First-principles data

- orthorhombic Al₂Sr₂O₅ (space group Immm, No. 71): r2SCAN directional harmonic mean hole mass ⟨1/m_h*⟩⁻¹ 1.753 m₀
- orthorhombic CoRu₂W (space group Pmm2, No. 25), on the lattice of NbRu2Co: SOGGA density of states N(E) averaged over approximately E_F ± 0.2 eV 0.843 states/eV per atom
- BaLa2Se3 (space group P-3m1): r2SCAN C33 89.40 GPa, C44 47.51 GPa, Poisson's ratio (Voigt–Reuss–Hill average) 0.274, longitudinal acoustic velocity (polycrystalline average) 4.148 km/s, v_t (polycrystal) 2.314 km/s, elastic Debye temperature θ_D 244.8 K
- Ni9ZnSi2 (space group P4/mmm): r2SCAN density of states N(E) averaged over approximately E_F ± 0.4 eV 0.939 states/eV per atom
- monoclinic Pt₂MoSe₅Te (space group Cm, No. 8), +0.75% uniaxial strain along [010]: PBE0 calculated electronic band gap 1.01 eV
- tetragonal Cd₂CuV (space group P4/mmm, No. 123), on the lattice of VCuGa2: PBEsol+SOC calculated electronic band gap 0.00 eV
- rhombohedral NiVLa₂O₆ (space group R3̄, No. 148), -0.5% biaxial strain in the (0001) plane: PET-OMat-S (machine-learned potential) (remark: not the ground state) ΔE vs. the undeformed cell 0.568 meV atom⁻¹, average in-plane normal stress (+ tensile, − compressive) -1.493 GPa
- In2VF6 (space group C2/m), no spin: r2SCAN (remark: doubtful: it includes the strain energy of another functional's geometry) total energy referenced to the ferromagnetically initialised calculation 705.2 meV per V atom
- trigonal Mo₂WSe₄Te₂ (space group P3m1, No. 156): N12-SX calculated electronic band gap 0.90 eV
- rhombohedral Al₂Sc₂YN₅ (space group R3m, No. 160): r2SCAN electron band mass 0.35 m₀
- SrPdF6 (space group R-3): LDA ΔE_f -2.50 eV/atom
- tetragonal CuPdTi₄ (space group I422, No. 97): revTPSS (remark: doubtful: it includes the strain energy of another functional's geometry) relative total energy (P4/mmm phase taken as zero) 128.2 meV atom⁻¹
- Ba2Bi2O5 (space group P21/c): r2SCAN calculated minimum direct band gap 2.391 eV
- triclinic C₈H₁₂N₄ (space group P1̄, No. 2), at 2 GPa: HSE06+D3(BJ) calculated electronic band gap 4.67 eV
- orthorhombic HfZnCuLiS₄ (space group P222, No. 16), -1% uniaxial strain along [010]: HSE06 electron band mass 0.50 m₀
- rhombohedral Zn₂AgBa (space group R3̄m, No. 166): r²SCAN+SOC density of states N(E) averaged over approximately E_F ± 0.2 eV 0.628 states/eV per atom, avg. Fermi velocity v_F 5.321 10⁵ m/s